DFT results

r2SCAN+rVV10 run on non-crystalline TiSi2O6, one CO2 molecule, at one cell's bottleneck, in a ring of 1 Ti, 7 Si and 8 O atoms, centred 1.98 Å from the nearest atom of the undisturbed glass, closest contact C to O 2.42 Å (remark: not checked against measurements; a learned potential made the glass; for the intact gas, which may also react with the glass) finished: overall permeation barrier along the optimal minimum-energy path (MEP) through the glass, referenced to the isolated gas species = 0.96 eV, diffusion barrier (highest point on the lowest-barrier path through the glass, relative to the lowest-energy site) = 1.43 eV, change in the permeation barrier due to zero-point motion = 0.05 eV